Computed values

* orthorhombic iron diselenide, neutral interstitial Cu, 24 atoms per supercell: DFT (PBE) (remark: doubtful: the moment doesn't fit the electron count, so bands are partly filled on this k-mesh) net magnetic moment of the simulation cell (spin only) 0.799 Bohr magnetons, maximum local spin moment 0.115 Bohr magnetons